Computed values

Q: What does HSE06 on r²SCAN+rVV10 geometries give for a vacuum-separated Hf₀.₅Zr₀.₅O₂ (011) slab containing 8 cation planes and constructed from the non-centrosymmetric orthorhombic structure (space group Pca2_1) (P ∥ c, alternating Hf/Zr planes, unpassivated) (remark: not checked against measurements; it may have no barrier to the lower form; only metastable; the k-mesh can miss a band edge)?
A: The bulk-based EA of the positively polarized surface is 0.30 eV and the electron affinity χ of the negatively poled surface, referenced to the bulk conduction band minimum is 2.16 eV.